{"compound": "Ru", "space_group": "P63/mmc", "system": "adsorbed atomic Cl on the (0001) surface, unreconstructed, with the B step (close-packed, with a triangular microfacet), on the vicinal (01-19) surface with terraces 10.5 Å wide on average, between A and B steps in turn, one Cl per 8.1 Å of step, with Cl at the step, in an hcp hollow, bonded to 1 Ru of the step's edge and 2 Ru of the terrace", "method": "DFT (PBEsol)", "vertical distance above the unrelaxed step edge [Å]": 1.82, "in-plane offset Δx from the unrelaxed step edge in the step-down direction [Å]": -1.49, "minimum Cl-Ru distance [Å]": 2.42}